reaction Ru(cymene)(tmm)* + O* → Ru(cyclo[C(CH(CH3)2)CHCHC(CH2)CHCH])(tmm)* + OH* on Ru(0001), cymene: p-cymene, tmm: trimethylenemethane; harmonic transition-state theory on rev-vdW-DF2 (remark: this method missed its lab check on barriers; an adsorbate's ring lies on the surface, and has nearly left its metal); base-10 logarithm of the per-site reverse rate constant in s⁻¹ at 300 °C and unit coverages: -21.8
reaction NiCp(NO)* → Ni(Cp)* + NO* on Al-terminated NiAl(100); harmonic transition-state theory on r²SCAN+rVV10//rev-vdW-DF2 (remark: the same calculation in rev-vdW-DF2 missed its lab check on barriers; it probably has a faster way to split; no saddle, as the path falls straight to the products); base-10 logarithm of the per-site reverse rate constant in s⁻¹ at 300 °C and unit coverages: -3.9; log10 of the reaction probability per gas-surface collision at 300 °C: 0.0
surface reaction Si2H6* → SiH3SiH2* + H* over Rh(211) in the presence of 1.7 adsorbed acac groups per nm², 1.78 nm² cell, acac: acetylacetonate; harmonic transition-state theory on optB88-vdW//rev-vdW-DF2 (remark: the same calculation in rev-vdW-DF2 missed its lab check on clean surfaces' barriers; only an estimate, as no saddle converged); base-10 logarithm of the per-site reverse rate constant in s⁻¹ at 300 °C and unit coverages: -19.7; log10 of the reactive sticking coefficient at 300 °C, neglecting site blocking by the layer: -16.0
SiH3CH3* → SiH2CH3* + H* on CoSi(100) (Co/Si-terminated) with 0.6 nm⁻² of preadsorbed 1,4-diisopropyl-1,4-diazabutadiene, 1.56 nm² cell, iPr-dad: 1,4-diisopropyl-1,4-diazabutadiene; harmonic transition-state theory on RPBE//rev-vdW-DF2; base-10 logarithm of the per-site reverse rate constant in s⁻¹ at 300 °C and unit coverages: 8.5; log10 of the reactive sticking coefficient at 300 °C, neglecting site blocking by the layer: -1.4
SiH2Cl2* → SiH2Cl* + Cl* on Si-terminated NiSi2(111) with 8.7 Cl nm⁻² preadsorbed, surface cell area 1.15 nm²; harmonic transition-state theory on rev-vdW-DF2 (remark: this method missed its lab check on clean surfaces' barriers; the surface itself rearranges; the layer rearranges into a higher form than its reference, and a lower one may exist; the barrier may be too high, as the path starts above the reactants' lowest state); base-10 logarithm of the per-site reverse rate constant in s⁻¹ at 300 °C and unit coverages: 0.8
elementary step HCOOH* → HCO* + OH* on Ir(211) at an F precoverage of 12.8 nm⁻², surface cell area 1.09 nm²; harmonic transition-state theory on RPBE//rev-vdW-DF2 (remark: the layer rearranges into a higher form than its reference, and a lower one may exist; the barrier may be too high, as the path starts above the reactants' lowest state); base-10 logarithm of the per-site reverse rate constant in s⁻¹ at 300 °C and unit coverages: 5.8
the reaction SiH2Cl2* → SiH2Cl* + Cl* on Ni/Si-terminated NiSi(111) precovered with 1.9 dmap per nm², 1.54 nm² cell, dmap: 1-dimethylamino-2-propoxide; harmonic transition-state theory on r²SCAN+rVV10//rev-vdW-DF2 (remark: the same calculation in rev-vdW-DF2 missed its lab check on clean surfaces' barriers; the layer has a lower arrangement that the search missed; the barrier may be too high, as the path starts above the reactants' lowest state; only an estimate, as no saddle converged); base-10 logarithm of the per-site reverse rate constant in s⁻¹ at 300 °C and unit coverages: -4.4; log10 of the reactive sticking coefficient at 300 °C, neglecting site blocking by the layer: -4.8
the reaction SiHI2* → SiI2* + H* on Si-terminated Mo3Si(110) precovered with 14.8 F per nm², 1.35 nm² cell; harmonic transition-state theory on RPBE//rev-vdW-DF2 (remark: the surface itself rearranges; the layer rearranges into a lower form than its reference; the layer has a lower arrangement that the search missed; the layer rearranges into a higher form than its reference, and a lower one may exist; may include a further rebuilding of the surface); base-10 logarithm of the per-site reverse rate constant in s⁻¹ at 300 °C and unit coverages: 2.6